At the r²SCAN level, NiPt2Zn3 (P4/mmm) shows an average Bader charge of Ni of -0.23 e, an average Bader charge of Pt of -0.67 e and an average Bader charge of Zn of 0.52 e.
According to r²SCAN, TiCuGa (Immm) has an average Bader charge of Ti of 1.27 e, an average Bader charge of Cu of -0.70 e and an average Bader charge of Ga of -0.57 e.
According to r²SCAN, ScInAl2 (P4/mmm, No. 123) has an average Bader charge of Sc of 1.31 e, an average Bader charge of In of -0.92 e and an average Bader charge of Al of -0.19 e.
According to r2SCAN+U, Fe15O16 (P1, No. 1) has an average Bader charge of Fe of 1.47 e and an average Bader charge of O of -1.38 e.
At the r2SCAN+U level, Rb2KV2F7 (I4/mmm, No. 139) shows an average Bader charge of Rb of 0.89 e, an average Bader charge of K of 0.90 e, an average Bader charge of V of 1.61 e and an average Bader charge of F of -0.84 e.
According to r2SCAN+rVV10, Sr2ZnSbP (Cmc21) has an average Bader charge of Sr of 1.43 e, an average Bader charge of Zn of 0.18 e, an average Bader charge of Sb of -1.34 e and an average Bader charge of P of -1.70 e.
According to r2SCAN+rVV10, Ba2SrYS4 (P2/m) has an average Bader charge of Ba of 1.33 e, an average Bader charge of Sr of 1.48 e, an average Bader charge of Y of 1.95 e and an average Bader charge of S of -1.52 e.
At the r2SCAN+rVV10 level, C16H12Cl2N4Zn (P-1) shows an average Bader charge of Zn of 1.19 e, an average Bader charge of C of 0.26 e, an average Bader charge of N of -1.30 e, an average Bader charge of H of 0.10 e and an average Bader charge of Cl of -0.69 e.